| Crystal | Symmetry | System | Theory | Remark | Result |
|---|---|---|---|---|---|
| Al₃Ta₂ | No. 43 | (100) face, 9.1 Å thick | r²SCAN+SOC | - | density of states within about 0.2 eV of the Fermi level 0.361 states/eV per atom |
| BiCuSr | No. 187 | - | OFR2 | - | density of states within about 0.2 eV of the Fermi level 0.251 states/eV per atom; mean Fermi velocity 3.706 10⁵ m/s |
| Mg4Sc3Ag | P4/mmm | (110) surface, 9.8 Å film | HISS | - | density of states within about 0.2 eV of the Fermi level 0.633 states/eV per atom |
| Mg₅Pd₂Sr | No. 71 | - | mBEEF | - | density of states within about 0.2 eV of the Fermi level 0.493 states/eV per atom |
| TiMo2 | P-3m1 | (10-11) surface, 8.9 Å film | HSE03 | - | density of states within about 0.2 eV of the Fermi level 1.007 states/eV per atom |
| CaGa₂LaPd₄ | No. 187 | (112̄0) face, 10.9 Å thick | DFT (r2SCAN) | doubtful | density of states within about 0.2 eV of the Fermi level 0.535 states/eV per atom |
| Co2Ni7 | - | (11-20) film, about 8 Å thick ({211} on the underlying cubic axes) | DFT-PBEsol | - | density of states within about 0.2 eV of the Fermi level 1.325 states/eV per atom; spin polarisation near the Fermi level -73.49 %; largest spin moment on one atom 1.833 μB |
| PdPtZr₆ | No. 139 | (100) face, 4.7 Å thick | DFT-PBEsol | doubtful | density of states within about 0.2 eV of the Fermi level 1.107 states/eV per atom |
| NiTe | R3m | (11-20) surface, 10.3 Å film | DFT (r2SCAN) | - | density of states within about 0.2 eV of the Fermi level 0.516 states/eV per atom |
| BSeTa | No. 166 | - | r²SCAN+D3(BJ) | - | density of states within about 0.2 eV of the Fermi level 0.175 states/eV per atom |
| NbNiO₄ | No. 12 | (001) face, 12.2 Å thick | hybrid DFT (HSE06) | - | density of states within about 0.2 eV of the Fermi level 0.046 states/eV per atom; spin polarisation near the Fermi level 100 %; largest spin moment on one atom 1.342 μB |
| Pd₃TiZn₂ | No. 123 | - | DFT (LDA) | - | density of states within about 0.2 eV of the Fermi level 0.600 states/eV per atom; largest spin moment on one atom 0.000 μB |
| BiPd₄Pt₄ | No. 139 | (100) face, 16.9 Å thick | BEEF-vdW | - | density of states within about 0.2 eV of the Fermi level 1.147 states/eV per atom |
| MgPd2 | Pnma | (001) surface, 12.2 Å film | hybrid DFT (HSE06) | doubtful | density of states within about 0.2 eV of the Fermi level 0.266 states/eV per atom |
| CoNb₂Rh | No. 123 | (110) face, 7.9 Å thick | DFT-PBEsol | - | density of states within about 0.2 eV of the Fermi level 1.091 states/eV per atom |
| Hf₂N₄NbZr | No. 166 | (112̄0) face, 6.3 Å thick | MS-B86bl | - | density of states within about 0.2 eV of the Fermi level 0.483 states/eV per atom |